Simulation summary

1. C24H14N2O2S2 [P21/c]: mBEEF (remark: doubtful: it includes the strain energy of another functional's geometry) formation energy -0.10 eV per atom
2. WAlS4 [Cmmm]: GGA-PBEsol formation energy -0.60 eV per atom
3. RuInO4 [P2_1/c]: r²SCAN formation energy -1.38 eV per atom
4. Ti7Sn [I4/mmm]: r²SCAN (remark: doubtful) formation energy -0.12 eV per atom
5. Ag2HgSnSe2Te2 [C2]: HSE formation energy -0.29 eV per atom
6. FePd4In5 [P4/mmm]: GGA-PBEsol formation energy -0.35 eV per atom
7. WPt4 [I4/m]: GGA-PBEsol formation energy -0.28 eV per atom
8. Zr3TaGa2 [P-3m1]: SG4 formation energy -0.44 eV per atom
9. La2Ir [R-3m]: vdW-DF-C09 (remark: doubtful: it includes the strain energy of another functional's geometry) formation energy -0.47 eV per atom
10. Zr3Ta3In2 [I4mm]: AM05 (remark: doubtful: it includes the strain energy of another functional's geometry) formation energy -0.11 eV per atom
11. Y3Co7Ir2 [R-3m]: HSE (remark: doubtful) formation energy -0.27 eV per atom
12. Sn4ZnSe5 [I4]: r²SCAN formation energy -0.42 eV per atom